Calculated properties

Within HSE06-D3(BJ)//r²SCAN+rVV10, the etch step (*O)Si(CH3)3 + HF(g) + MeOH(g) → (*O)SiF(CH3)2 + CH3OH(g) + CH4(g) (HF replacing CH3, with MeOH as the proton's relay) on α-cristobalite SiO₂(101) surface with 2.4 trimethylsiloxy groups/nm² and 2.4 OH/nm² (1.63 nm² cell) (remark: not checked against measurements) is found to have a co-adsorption energy of both molecules before reaction (negative if bound) of -1.24 eV, a reaction energy (from the separated reactants to the separated products) of -1.66 eV, a reaction energy (from the separated reactants to the separated products, at the best site found) of -1.88 eV and a reaction energy (from the separated reactants to the adsorbed products, before desorption) of -2.57 eV. Within rev-vdW-DF2//r²SCAN+rVV10, the etch step (*Ge)GeH2(OH) + HF(g) + H2O(g) → *GeH + GeH2F(OH)(g) + H2O(g) (HF breaking the last Ge-Ge back bond, with H2O as the proton's relay) on Ge(111), with one H on each top Ge atom (1.25 nm² cell) (remark: not checked against measurements) is found to have a co-adsorption energy of both molecules before reaction (negative if bound) of -1.01 eV, a reaction energy (from the separated reactants to the separated products) of -0.03 eV, a reaction energy (from the separated reactants to the adsorbed products, before desorption) of -0.50 eV and a desorption energy of both gaseous products of 0.47 eV.